crystal, space group, theory, result
Ba2AgScO4, P4/mmm, r2SCAN shifted to the HSE06 gap, refractive index in the long-wavelength limit 2.07; high-frequency dielectric constant 4.28; n at 589 nm 2.15; Δn (long-wavelength limit) 0.066; birefringence (λ = 589 nm) 0.083; Abbe number 18
RbPbCrCl6, P312, r2SCAN+U+rVV10 shifted to the HSE06 gap, refractive index in the long-wavelength limit 1.80; high-frequency dielectric constant 3.24; n at 589 nm 1.85; Δn (long-wavelength limit) 0.066; birefringence (λ = 589 nm) 0.076; Abbe number 23
Cs2PuI4Cl2, C2/m, r2SCAN+rVV10 shifted to the HSE06 gap, refractive index in the long-wavelength limit 2.02; high-frequency dielectric constant 4.09; n at 589 nm 2.19; Δn (long-wavelength limit) 0.186; birefringence (λ = 589 nm) 0.638; lowest photon energy with direct absorption coefficient α_dir ≥ 1 μm⁻¹ 1.83 eV
Na2CdSnS4, I-4, r2SCAN+rVV10 shifted to the HSE06 gap, refractive index in the long-wavelength limit 2.10; high-frequency dielectric constant 4.42; n at 589 nm 2.21; Δn (long-wavelength limit) 0.065; birefringence (λ = 589 nm) 0.059; Abbe number 13
Cu2FeGeTe4, I-42m, r2SCAN+rVV10 shifted to the HSE06 gap, refractive index in the long-wavelength limit 3.75; high-frequency dielectric constant 14.1; n at 589 nm 3.52; Δn (long-wavelength limit) 0.096; birefringence (λ = 589 nm) 0.495; lowest photon energy with direct absorption coefficient α_dir ≥ 1 μm⁻¹ 1.15 eV
CsLiZrCl6, P-31c, r2SCAN+rVV10 shifted to the HSE06 gap, refractive index in the long-wavelength limit 1.70; high-frequency dielectric constant 2.88; n at 589 nm 1.73; Δn (long-wavelength limit) 0.005; birefringence (λ = 589 nm) 0.004; Abbe number 29
NaMnVO4, Cmcm, r2SCAN+U shifted to the HSE06 gap, refractive index in the long-wavelength limit 2.01; high-frequency dielectric constant 4.05; n at 589 nm 2.09; Δn (long-wavelength limit) 0.087; birefringence (λ = 589 nm) 0.108; Abbe number 18
Sr2CoGaO5, Cmc21, r2SCAN+U shifted to the HSE06 gap, refractive index in the long-wavelength limit 1.97; high-frequency dielectric constant 3.87; n at 589 nm 2.03; Δn (long-wavelength limit) 0.094; birefringence (λ = 589 nm) 0.106; Abbe number 18
Sr2Sb2O2Se3, C2/m, r2SCAN shifted to the HSE06 gap, refractive index in the long-wavelength limit 3.20; high-frequency dielectric constant 10.2; n at 589 nm 4.66; Δn (long-wavelength limit) 1.356; birefringence (λ = 589 nm) 3.526; lowest photon energy with direct absorption coefficient α_dir ≥ 1 μm⁻¹ 1.28 eV
BaSr2Ge3S9, P-1, r2SCAN+rVV10 shifted to the HSE06 gap, refractive index in the long-wavelength limit 2.22; high-frequency dielectric constant 4.95; n at 589 nm 2.32; Δn (long-wavelength limit) 0.042; birefringence (λ = 589 nm) 0.052; Abbe number 17
KNaNdTaO5, P4/nmm, r2SCAN shifted to the HSE06 gap, refractive index in the long-wavelength limit 1.83; high-frequency dielectric constant 3.34; n at 589 nm 1.86; Δn (long-wavelength limit) 0.006; birefringence (λ = 589 nm) 0.008; Abbe number 43
MnSn4Se5, I4, r2SCAN+rVV10 shifted to the HSE06 gap, refractive index in the long-wavelength limit 4.59; high-frequency dielectric constant 21.1; n at 589 nm 5.46; Δn (long-wavelength limit) 0.204; birefringence (λ = 589 nm) 0.240; lowest photon energy with direct absorption coefficient α_dir ≥ 1 μm⁻¹ 0.78 eV